First-principles data

Within derived from HSE06, and from a hydrogen-like model (on r2SCAN+rVV10's band mass), and from the study of a defect (r2SCAN+rVV10, against HSE06's band edges), a copper-on-germanium substitution (Cu_{Ge}) in PtGe₂Te₂I₄ (P3̄m1) is found to have a formation energy of the ionized Cu dopant with the Fermi level at the valence band maximum of -0.01 eV.